Calculated properties

Crystal  System  Functional  Quadrupole coupling eQVzz/h of ⁴³Ca [MHz]  Field-gradient asymmetry η  Net spin on the atom (in its Voronoi cell) [electrons]  Net s spin on the atom (in its PAW sphere) [electrons]  Net p spin on the atom (in its PAW sphere) [electrons]  Net d spin on the atom (in its PAW sphere) [electrons]
gallium nitride  Ca_Ga–Li_i, charge +1, spin 1/2, about Cs symmetry, nucleus: Ca with 5 N at 2.17 to 2.88 Å and 1 Li at 2.47 Å, part of the defect, 2.17 Å from the atom with the most spin  HSE06  1.15  0.58  0.045  0.006  0.015  0.030